DFT results

compound & symmetry & method & charge-current spin polarization P_j (majority spin positive) [%] & minimum plasma energy ħω_p over all directions [eV] & largest principal plasma frequency [eV] & resistivity–mean free path product [10⁻¹⁶ Ω m²] & minimum ρλ over the transport axes [10⁻¹⁶ Ω m²] & ρ × λ (worst-case axis) [10⁻¹⁶ Ω m²] \\
\hline
Al8CoSc2 & #123 & DFT (r2SCAN) & 0.00 & 2.82 & 4.88 & 17.4 & 14.1 & 32.5 \\